Computed values

Compound, Space group, System, Method, Result
CrNi3Te4, "P-43m, cubic", -, GGA-PBEsol, lattice constant a 5.586 Å
orthorhombic zinc silicon nitride, "Pna21, orthorhombic", "substitutional antimony on the silicon site (Sb_{Si}), substituted fraction x = 1/8", r²SCAN, lattice constant a 5.355 Å; lattice constant b 6.280 Å; lattice constant c 5.087 Å; mean distance from the doped site to its 4 nearest neighbours 2.054 Å; change in volume per atom 4.060 %
ZnInPS, "R3m, rhombohedral", -, r²SCAN, lattice constant a 4.032 Å; lattice constant c 19.54 Å
Y2RuCoSi2, P-4m2, -, r²SCAN, lattice constant a 4.054 Å; lattice constant c 6.637 Å